Simulation summary

r²SCAN+D3(BJ)+SOC run on hexagonal Pd₂BaGe [P6₃/mmc], (11-20) surface, thickness t = 10.9 Å finished: work function = 3.16 eV
HSE03 run on Ti3Ir [Immm], (010) surface, 4.4 Å film finished: work function = 4.33 eV
r2SCAN run on orthorhombic Ba₄AsBr₅ [Immm], (100) surface, thickness t = 7.3 Å finished: work function = 2.88 eV
HSEsol run on tetragonal Ag₃La₅ [P4/mmm], (110) surface, thickness t = 10.6 Å finished: work function = 2.93 eV
r2SCAN run on rhombohedral ZnCuIrSr [R3m], (11-20) surface, thickness t = 10.7 Å finished: work function = 3.48 eV
optPBE-vdW run on CrCoPt2 [I4/mmm], (100) surface, 3.7 Å film (remark: not the ground state) finished: work function = 5.24 eV
optB86b-vdW run on ZnMo₂Ti₃, slab model of the (101) surface, film thickness ~9 Å, {310}-oriented with respect to the parent cubic axes, Nb in place of the outermost Ti finished: work function = 3.81 eV
rMS-RPBEl run on Al₄Cr, slab model of the (101) surface, thickness ≈ 12 Å, indexed as {215} in the underlying tetragonal cell (remark: doubtful) finished: work function = 4.07 eV
PBEsol run on Ti2V2W3 [R-3m], (10-11) surface, 3.7 Å film finished: work function = 3.67 eV
r²SCAN+rVV10 run on tetragonal FeSc₂Mg [P4/mmm], (110) surface, thickness t = 8.8 Å finished: work function = 3.77 eV
PBEsol run on orthorhombic InNiMg [Pnma], (010) surface, thickness t = 10.7 Å finished: work function = 4.02 eV
PBEsol run on monoclinic GaSr₂SbP [P2₁/m], (010) surface, thickness t = 6.6 Å finished: work function = 3.53 eV
HSE06 run on monoclinic ordered Ti₂In₀.₅Ga₀.₅ [C2/m], (110) surface, thickness t = 11.4 Å finished: work function = 3.27 eV
LDA run on Nb₂Ta, slab model of the (001) surface, ~10 Å thick, outermost Nb replaced by Ni finished: work function = 4.95 eV
r2SCAN run on ZrPdAg [P63/mmc], (10-10) surface, 12.3 Å film finished: work function = 3.32 eV
r2SCAN run on MoCu [P4/mmm], (110) surface, 3.6 Å film finished: work function = 4.33 eV
vdW-DF2 run on ZnAgHf, slab model of the (100) surface, approximately 8 Å thick, indexed in the ordered unit cell, with Cu on the outermost Ag sites finished: work function = 4.22 eV
r2SCAN run on cubic FeCrSi [F-43m], (110) surface, thickness t = 16.8 Å finished: work function = 4.67 eV
r²SCAN+SOC run on Y2RhPd [Fm-3m], (110) surface, 9.7 Å film finished: work function = 3.40 eV
r²SCAN+D3(BJ)-ATM run on monoclinic Pd₂Pt₈Rh [C2/m], (001) surface, thickness t = 5.9 Å finished: work function = 5.03 eV
TM run on rhombohedral NbZr₂HfN₄ [R-3m], (11-20) surface, thickness t = 6.4 Å finished: work function = 3.19 eV
r2SCAN run on tetragonal AuMoZr₂ [P4/mmm], (110) surface, thickness t = 4.8 Å finished: work function = 3.93 eV
PBEsol run on rhombohedral AlTiN₂ [R-3m], (11-20) surface, thickness t = 4.3 Å finished: work function = 3.73 eV
MS0 run on NiCuAl4 [P-3m1], (10-10) surface, 7.3 Å film finished: work function = 4.25 eV